DFT results

At the GW (G₀W₀@PBEsol) level, Sr$_{2}$CaP$_{4}$ (Fdd2) shows a calculated band gap of 1.51 eV.

According to N12-SX, KBr$_{3}$ (P-1) has a calculated band gap of 2.35 eV.

At the r2SCAN level, a slab model of the (110) surface of TaNbVW (film thickness ~11 Å) shows a calculated band gap of 0.00 eV.

At the HSE06 level, Mg$_{5}$Bi (P-62m) shows a calculated band gap of 0.00 eV.